DFT results

hybrid DFT (HSE06) predicts that interstitial O near the Si(111)/SiO2 interface (0.7 Å into the Si from interface 1, bonded to 2 Si at charge 0, bonded to 2 Si at charge -2) (remark: one site in one model; one charge is only metastable; its rebonding leaves an atom further out short of a bond; this method missed its lab check; includes rebonding) has a 1D configuration coordinate offset ΔQ, charge states 0/-2 of 11.3 amu^½ Å. HISS predicts that a copper-on-zirconium substitution (Cu_{Zr}) in m-ZrO2 (net spin 2 μB at charge +1 and 1 μB at charge 0) (remark: the same atoms are lower as another defect) has a mass-weighted lattice relaxation ΔQ between the +1 and 0 charge states of 2.81 amu^½ Å and a largest atomic displacement between the +1 and 0 charge states of 0.19 Å.